{"formula": "RuAl (ruthenium aluminide)", "sg": "No. 221", "case": "ledge along [1-10] on the (110)-oriented surface, stepped (2 2 -1) surface, terraces 6.0 Å across, non-reconstructed one-layer step, edge termination of second-lowest PBEsol formation energy with chemical potentials halfway between their limits, most undercoordinated atom Ru (7 neighbors), depleted in Al by 0.5 atoms per repeat length relative to bulk and terraces", "xc": "LDA on rescaled PBEsol geometries", "remark": "such dipoles came out smaller than the few measured ones", "electric dipole moment of one repeat length of step (positive for work function change ΔΦ < 0) [D]": -0.004}
{"formula": "CoSi2 (cobalt disilicide)", "case": "B step edge (close-packed, triangular microfacet) on the (111) face, CaF2 structure, single-trilayer step on unreconstructed (110) vicinal, complete Si/Co/Si terraces of width 4.3 Å, next-to-lowest-energy PBEsol edge termination at the center of the chemical potential window, 3-coordinate Si as its least coordinated site, 1 additional Si per edge repeat compared with bulk plus terraces", "xc": "LDA on rescaled PBEsol geometries", "remark": "such dipoles came out smaller than the few measured ones", "electric dipole moment of one repeat length of step (positive for work function change ΔΦ < 0) [D]": 0.103}
{"formula": "NiSi2 (nickel disilicide)", "case": "close-packed A-step edge (square microfacet) on the (111) face, CaF2 structure, single-trilayer step on unreconstructed (335) vicinal, complete Si/Ni/Si terraces of width 12.1 Å, next-to-lowest-energy PBEsol edge termination at the center of the chemical potential window, 5-coordinate Si as its least coordinated site, 1 additional Si per edge repeat compared with bulk plus terraces", "xc": "LDA on rescaled PBEsol geometries", "remark": "rough, as it depends on the slab's thickness; such dipoles came out smaller than the few measured ones", "electric dipole moment of one repeat length of step (positive for work function change ΔΦ < 0) [D]": -0.100}